Computed values

When Ti6CrWFe4 in I4/mmm, #139 is calculated with mBEEF, the DOS within ~0.4 eV of EF is 0.725 states/eV per atom. We ran r2SCAN on MgCu7S5Se3 in P3m1, #156 ((0001) plane strained biaxially by +1.5%) and found that its DOS within ~0.4 eV of EF is 0.772 states/eV per atom, its strain energy Es is 2.422 meV atom⁻¹ and its average in-plane normal stress (+ tensile, − compressive) is 1.528 GPa. When FeRhO4 in Imm2, #44 is calculated with PBEsol, the magnetization M is 0.0 μB per atom. When CoNi3S4 in P-43m is calculated with PET-OMat-S (machine-learned potential), the G_VRH is 18.42 GPa, the isotropic Young's modulus in the Voigt–Reuss–Hill (VRH) scheme is 48.20 GPa, the c11 is 78.95 GPa, the c12 is 23.51 GPa, the c44 is 13.93 GPa and the Poisson's ratio (Voigt–Reuss–Hill average) is 0.309. We ran DD-r2SCANH on CsHBr2 in I4/mcm, #140 and found that its calculated minimum direct energy gap is 7.340 eV. When rhombohedral Bi in R-3m (-0.75% uniaxial strain along [11-20]) is calculated with PBEsol, the strain energy Es is 0.327 meV atom⁻¹ and the axial stress under uniaxial loading (tensile positive) is -0.381 GPa. When Hf3Pd2Al3 in P-62m, #189 (under uniaxial strain of -2% in the [1-100] direction) is calculated with HSE06, the calculated bandgap is 0.0 eV. We ran PBEsol on manganese disulfide in Fd-3m, #227 (with the lattice vectors of TiS2) and found that its magnetization M is 1.0 μB per atom.